Simulation summary

* InGaZnO$_{4}$ quenched into the amorphous state at 3 K ps⁻¹, O atom (bonded to 3 In and 1 Zn; 2.70 Å from the defect) at interstitial H (charge +1; as a hydroxyl; nearest metals Zn at 2.4 Å, Zn at 2.5 Å, In at 2.6 Å, In at 2.8 Å and Ga at 3.3 Å): DFT (r2SCAN) (remark: not checked against measurements; a learned potential made the glass; without the cell's charged background, about 0.2 eV higher per unit of positive charge; with the core hole its sign may differ) initial-state O 1s binding-energy shift (relative to its element's mean in the defect-free film) 0.68 eV, initial-state O 1s binding-energy shift (relative to the same atom without the defect) 0.07 eV